{"compound": "Pt7Ni5", "space_group": "Pmm2", "method": "PET-OMat-S (machine-learned potential)", "Voigt–Reuss–Hill shear modulus [GPa]": 76.93, "aggregate Young's modulus Y (VRH) [GPa]": 206.5, "Poisson's ratio ν_H in the Hill approximation": 0.342, "polycrystalline longitudinal sound velocity [km/s]": 4.389, "isotropic aggregate V_S [km/s]": 2.149, "θ_D from the mean sound velocity [K]": 299.7}
{"compound": "CoAgAu5", "space_group": "R3m", "method": "SevenNet-0 (machine-learned potential)", "Voigt–Reuss–Hill shear modulus [GPa]": 13.57, "aggregate Young's modulus Y (VRH) [GPa]": 39.16, "elastic stiffness coefficient c11 [GPa]": 141.8, "elastic stiffness coefficient c12 [GPa]": 117.4, "elastic stiffness coefficient c13 [GPa]": 94.37, "elastic stiffness coefficient c33 [GPa]": 130.9}
{"compound": "La2NiPtGa4Al8", "space_group": "I4/mmm", "method": "PET-OMat-S (machine-learned potential)", "Voigt–Reuss–Hill shear modulus [GPa]": 47.88, "aggregate Young's modulus Y (VRH) [GPa]": 120.8, "elastic stiffness coefficient c11 [GPa]": 146.5, "elastic stiffness coefficient c12 [GPa]": 52.44, "elastic stiffness coefficient c13 [GPa]": 59.38, "elastic stiffness coefficient c33 [GPa]": 124.6}
{"compound": "wurtzite indium arsenide", "space_group": "P63mc", "experiment": "InAs (F-43m): shear modulus = 28 GPa, Young's modulus = 74 GPa", "method": "DFT (r2SCAN)", "Voigt–Reuss–Hill shear modulus [GPa]": 28.40, "aggregate Young's modulus Y (VRH) [GPa]": 73.22, "elastic stiffness coefficient c11 [GPa]": 99.84, "elastic stiffness coefficient c12 [GPa]": 42.59, "elastic stiffness coefficient c13 [GPa]": 30.08, "elastic stiffness coefficient c33 [GPa]": 115.1}
{"compound": "Cu2SnSiP4", "space_group": "Aem2", "method": "PET-OMAD-S (machine-learned potential)", "Voigt–Reuss–Hill shear modulus [GPa]": 20.99, "aggregate Young's modulus Y (VRH) [GPa]": 58.22, "maximum zone-centre phonon frequency ω_max of the modelled cell [cm-1]": 471.2, "energy relative to the I-4 ordering [meV atom⁻¹]": 15.86, "Poisson's ratio ν_H in the Hill approximation": 0.387, "polycrystalline longitudinal sound velocity [km/s]": 5.121}
{"compound": "ordered In0.8Ga0.2Sb", "space_group": "R-3m", "method": "PET-MAD-S 1.6 (machine-learned potential)", "Voigt–Reuss–Hill shear modulus [GPa]": 24.84, "aggregate Young's modulus Y (VRH) [GPa]": 64.24, "elastic stiffness coefficient c11 [GPa]": 82.95, "elastic stiffness coefficient c12 [GPa]": 30.62, "elastic stiffness coefficient c13 [GPa]": 41.68, "elastic stiffness coefficient c33 [GPa]": 71.42}
{"compound": "LaCu2AsP", "space_group": "Cmmm", "method": "PET-OMat-S (machine-learned potential)", "Voigt–Reuss–Hill shear modulus [GPa]": 34.40, "aggregate Young's modulus Y (VRH) [GPa]": 91.37, "maximum zone-centre phonon frequency ω_max of the modelled cell [cm-1]": 273.1, "energy relative to the Cmcm ordering [meV atom⁻¹]": 0.834, "Poisson's ratio ν_H in the Hill approximation": 0.328, "polycrystalline longitudinal sound velocity [km/s]": 4.423}
{"compound": "Hf3Ru4Sb (hafnium ruthenium antimonide)", "space_group": "R-3m", "method": "SevenNet-0 (machine-learned potential)", "Voigt–Reuss–Hill shear modulus [GPa]": 34.35, "aggregate Young's modulus Y (VRH) [GPa]": 97.41, "elastic stiffness coefficient c11 [GPa]": 252.2, "elastic stiffness coefficient c12 [GPa]": 181.3, "elastic stiffness coefficient c13 [GPa]": 162.6, "elastic stiffness coefficient c33 [GPa]": 258.4}
{"compound": "intermetallic FePtGa2", "space_group": "P4/mmm", "method": "SevenNet-0 (machine-learned potential)", "Voigt–Reuss–Hill shear modulus [GPa]": 22.70, "aggregate Young's modulus Y (VRH) [GPa]": 63.87, "elastic stiffness coefficient c11 [GPa]": 186.1, "elastic stiffness coefficient c12 [GPa]": 135.0, "elastic stiffness coefficient c13 [GPa]": 107.7, "elastic stiffness coefficient c33 [GPa]": 99.89}
{"compound": "AlMo3", "space_group": "Fm-3m", "method": "PET-OMat-S (machine-learned potential)", "Voigt–Reuss–Hill shear modulus [GPa]": 54.72, "aggregate Young's modulus Y (VRH) [GPa]": 151.2, "elastic stiffness coefficient c11 [GPa]": 249.7, "elastic stiffness coefficient c12 [GPa]": 195.3, "elastic stiffness coefficient c44 [GPa]": 87.14, "Poisson's ratio ν_H in the Hill approximation": 0.382}
{"compound": "NbCu3", "space_group": "Fm-3m", "method": "PET-OMAD-S (machine-learned potential)", "Voigt–Reuss–Hill shear modulus [GPa]": 41.52, "aggregate Young's modulus Y (VRH) [GPa]": 114.9, "elastic stiffness coefficient c11 [GPa]": 182.5, "elastic stiffness coefficient c12 [GPa]": 156.5, "elastic stiffness coefficient c44 [GPa]": 85.66, "Poisson's ratio ν_H in the Hill approximation": 0.384}
{"compound": "intermetallic ZrPt5Co2", "space_group": "I4/mmm", "method": "SevenNet-l3i5 (machine-learned potential)", "Voigt–Reuss–Hill shear modulus [GPa]": 78.57, "aggregate Young's modulus Y (VRH) [GPa]": 211.9, "elastic stiffness coefficient c11 [GPa]": 324.8, "elastic stiffness coefficient c12 [GPa]": 216.3, "elastic stiffness coefficient c13 [GPa]": 186.1, "elastic stiffness coefficient c33 [GPa]": 281.6}
{"compound": "SrLaRu2Ge2 (strontium lanthanum ruthenium germanide)", "space_group": "P4mm", "method": "MACE-MPA-0 (machine-learned potential)", "Voigt–Reuss–Hill shear modulus [GPa]": 36.05, "aggregate Young's modulus Y (VRH) [GPa]": 88.21, "elastic stiffness coefficient c11 [GPa]": 135.7, "elastic stiffness coefficient c12 [GPa]": 53.25, "elastic stiffness coefficient c13 [GPa]": 26.94, "elastic stiffness coefficient c33 [GPa]": 54.10}
{"compound": "KSbTe2", "space_group": "R3m", "system": "on the lattice of RbSbTe2", "method": "DFT (PBEsol)", "Voigt–Reuss–Hill shear modulus [GPa]": 13.26, "aggregate Young's modulus Y (VRH) [GPa]": 33.32, "elastic stiffness coefficient c11 [GPa]": 43.74, "elastic stiffness coefficient c12 [GPa]": 13.99, "elastic stiffness coefficient c13 [GPa]": 12.38}
{"compound": "intermetallic TaCoIrNi", "space_group": "Pmmm", "method": "PET-OMat-S (machine-learned potential)", "Voigt–Reuss–Hill shear modulus [GPa]": 130.3, "aggregate Young's modulus Y (VRH) [GPa]": 332.1, "Poisson's ratio ν_H in the Hill approximation": 0.274, "polycrystalline longitudinal sound velocity [km/s]": 5.223, "isotropic aggregate V_S [km/s]": 2.914, "θ_D from the mean sound velocity [K]": 407.9}
{"compound": "BaScSiF", "space_group": "P4/nmm", "method": "DFT (r2SCAN)", "Voigt–Reuss–Hill shear modulus [GPa]": 23.72, "aggregate Young's modulus Y (VRH) [GPa]": 60.29, "elastic stiffness coefficient c11 [GPa]": 93.23, "elastic stiffness coefficient c12 [GPa]": 22.44, "elastic stiffness coefficient c13 [GPa]": 32.14}
{"compound": "intermetallic PtCu6", "space_group": "R-3", "method": "PET-OMat-S (machine-learned potential)", "Voigt–Reuss–Hill shear modulus [GPa]": 48.20, "aggregate Young's modulus Y (VRH) [GPa]": 131.2, "elastic stiffness coefficient c11 [GPa]": 240.9, "elastic stiffness coefficient c12 [GPa]": 123.4, "elastic stiffness coefficient c13 [GPa]": 106.5, "elastic stiffness coefficient c33 [GPa]": 256.2}
{"compound": "GaAlBAs3", "space_group": "Cm", "system": "on the lattice of GaAlBP3", "method": "DFT (r2SCAN)", "Voigt–Reuss–Hill shear modulus [GPa]": 65.12, "aggregate Young's modulus Y (VRH) [GPa]": 170.4, "Poisson's ratio ν_H in the Hill approximation": 0.308, "polycrystalline longitudinal sound velocity [km/s]": 6.627, "isotropic aggregate V_S [km/s]": 3.488}
{"compound": "Ti3Co2RuSi3", "space_group": "Cm", "method": "PET-OMat-S (machine-learned potential)", "Voigt–Reuss–Hill shear modulus [GPa]": 32.87, "aggregate Young's modulus Y (VRH) [GPa]": 91.62, "Poisson's ratio ν_H in the Hill approximation": 0.394, "polycrystalline longitudinal sound velocity [km/s]": 5.878, "isotropic aggregate V_S [km/s]": 2.463, "θ_D from the mean sound velocity [K]": 334.7}
{"compound": "MnAl2GeO6", "space_group": "R3", "system": "on the lattice of MnAl2SnO6", "method": "MACE-MPA-0 (machine-learned potential)", "Voigt–Reuss–Hill shear modulus [GPa]": 72.01, "aggregate Young's modulus Y (VRH) [GPa]": 186.1, "elastic stiffness coefficient c11 [GPa]": 285.7, "elastic stiffness coefficient c12 [GPa]": 128.7, "elastic stiffness coefficient c13 [GPa]": 64.35, "elastic stiffness coefficient c33 [GPa]": 268.6}
{"compound": "9R-zinc sulfide", "space_group": "R3m", "experiment": "ZnS (phase not stated): Young's modulus = 74.5 GPa (CVD); ZnS (β, F-43m): shear modulus = 31.2 GPa", "method": "PET-MAD-S 1.6+D3(BJ) (machine-learned potential)", "Voigt–Reuss–Hill shear modulus [GPa]": 33.41, "aggregate Young's modulus Y (VRH) [GPa]": 87.70, "elastic stiffness coefficient c11 [GPa]": 126.2, "elastic stiffness coefficient c12 [GPa]": 58.56, "elastic stiffness coefficient c13 [GPa]": 47.06, "elastic stiffness coefficient c33 [GPa]": 144.6}
{"compound": "potassium ytterbium diselenide", "space_group": "P63/mmc", "method": "DFT (r2SCAN)", "remark": "4f levels left out", "Voigt–Reuss–Hill shear modulus [GPa]": 26.87, "aggregate Young's modulus Y (VRH) [GPa]": 66.47, "elastic stiffness coefficient c11 [GPa]": 84.19, "elastic stiffness coefficient c12 [GPa]": 26.29, "elastic stiffness coefficient c13 [GPa]": 21.55}
{"compound": "TaV3Pd4", "space_group": "Pmm2", "method": "PET-OMat-S (machine-learned potential)", "Voigt–Reuss–Hill shear modulus [GPa]": 42.76, "aggregate Young's modulus Y (VRH) [GPa]": 119.0, "Poisson's ratio ν_H in the Hill approximation": 0.391, "polycrystalline longitudinal sound velocity [km/s]": 4.772, "isotropic aggregate V_S [km/s]": 2.015, "θ_D from the mean sound velocity [K]": 275.3}
{"compound": "Li3AgLu4Se8 (lithium silver lutetium selenide)", "space_group": "P-3m1", "method": "DFT (r2SCAN)", "Voigt–Reuss–Hill shear modulus [GPa]": 26.81, "aggregate Young's modulus Y (VRH) [GPa]": 68.18, "elastic stiffness coefficient c11 [GPa]": 108.7, "elastic stiffness coefficient c12 [GPa]": 34.24, "elastic stiffness coefficient c13 [GPa]": 19.37}